Formula; Symmetry; Theory; Hyperbolic bandwidth [eV]; Mean imaginary part of the interband dielectric function from 800 to 2500 nm
Th2SbN2; I4/mmm; r2SCAN meta-GGA; 1.19; 1.1
Tm3Sb; P42/n; r²SCAN+rVV10; 0.00; 30
SrCu2Al9; I41/amd; r2SCAN meta-GGA; 0.00; 93
Y3Mg3PdPtCu; P-6; r2SCAN meta-GGA; 0.00; 42
RhAuZn4; Immm; r2SCAN meta-GGA; 0.46; 40
SrNi4P3; P4/mmm; r2SCAN meta-GGA; 0.00; 31
Zr6IrPd; I4/mmm; r2SCAN meta-GGA; 0.00; 54
Sc2MgHfRh4; R-3m; r2SCAN meta-GGA; 0.00; 43